Task: estimate the HSE06@PBE result for cubic Sr2ZrSnO6 (Fm-3m, No. 225).
Answer: computed smallest direct gap 5.896 eV

Task: estimate the GFN1-xTB (tight binding) result for monoclinic In2Ga3AlN6 (Pm, No. 6) (+1.5% biaxial strain in the (001) plane).
Answer: volume 14.5 Å³/atom

Task: estimate the DFT (LDA) result for rhombohedral LaZrBr2 (R3m, No. 160) (+1% biaxial strain in the (0001) plane).
Answer: mean Fermi velocity 1.064 10⁵ m/s, energy relative to the unstrained cell 1.508 meV/atom and mean in-plane stress, positive in tension 0.770 GPa

Task: estimate the DFT-PBE result for hexagonal CoPd (P-6m2, No. 187) (on the lattice of CoFe).
Answer: density of states within about 0.2 eV of the Fermi level 0.785 states/eV per atom, mean Fermi velocity 4.091 10⁵ m/s, spin polarisation near the Fermi level -68.27 %, largest spin moment on one atom 1.683 μB, Drude plasma energy (mean over directions) 7.077 eV and Drude plasma energy (in the basal plane) 7.404 eV
Measurements on unstrained CoPd (phase not stated) find an ordered moment of 2 μB (for Co, neutron diffraction).